Calculated properties

Compound & Space group & Case & Method & Remark & Result \\
\hline
As2SeS2 & P21/c & N on Se's site, in the growth that favours it most & r²SCAN+rVV10 with HSE06 band edges & - & energy of defect formation with the Fermi level at the gap centre 2.95 eV \\
orthorhombic GeLi2O3 & #36 & (010) surface plane, outermost layer O, subsurface 2 Li & DFT (r2SCAN) & - & occupied surface-state energy relative to the VBM 0.27 eV; half the trace of the surface stress tensor (tensile positive) -0.6 N/m \\
orthorhombic SeZr2 & #58 & - & DFT (r2SCAN) & - & formation energy -1.06 eV/atom \\
rhombohedral FPSi & #160 & - & r²SCAN+rVV10 & - & strain ε of the layer when freed from the bulk 0.0 %; interlayer distance in the bulk crystal 5.33 angstrom; minimum interatomic separation between neighbouring layers 3.45 angstrom \\
CuAu-I ordered As2GaIn & #115 & arsenic–gallium divacancy (V_As–V_Ga), modeled as an ordered alloy & hybrid DFT (HSE06) & v_Ga can rearrange into a lower defect & binding energy Eb (isolated defects minus complex) for p-type limit, EF = Ev 1.81 eV; binding energy Eb (isolated defects minus complex) for EF = Ev + Eg/2 1.81 eV; binding energy Eb (isolated defects minus complex) for n-type limit, EF = Ec 1.79 eV; binding energy Eb (isolated defects minus complex) for neutral defects 2.44 eV \\
orthorhombic CoFe14Ge & #65 & (111) surface plane, outermost layer Fe7Ge, subsurface Fe7Co and, on the other side, outermost layer Fe7Co, subsurface Fe7Ge & DFT (r2SCAN) & - & mean specific surface energy 2.38 J/m2; isotropic part of the mean tensile surface stress 2.0 N/m \\
Ba3Ga3NbSi2O14 & P321 & neutral Nb vacancy, Nb-rich & DFT (r2SCAN) & - & ΔEf 15.09 eV \\
zeta-Mn2N & #60 & dilute Hf substitutional on Mn & DFT (r2SCAN) & with a chemical potential of -0.04 eV for the replaced atom & enthalpy of dissolution of the solute from its elemental form -1.03 eV \\
η2-AlCu & - & dilute Ru dopant & DFT (r2SCAN) & it replaces Cu & enthalpy of solution at saturation 0.54 eV; solute relaxation volume 3.4 Å³ per solute atom \\
hexagonal Ga2Ir3Y & #191 & (11-21) surface plane, outermost layer half a layer of Ir, subsurface YIr2Ga2 & DFT (r2SCAN) & - & WF 4.63 eV \\
cubic SZn & - & Cl substitutional on S & DFT (r2SCAN) & the host may rearrange around Cl_S(-1); at or just beyond a band edge in HSE06 & (+1/-1) transition level above the valence band 2.84 eV \\
HfCuGe2 & P4/nmm & (112) surface, ending in Ge over Hf2Cu2Ge2 & DFT (r2SCAN) & - & surface energy σ 1.52 J/m2 \\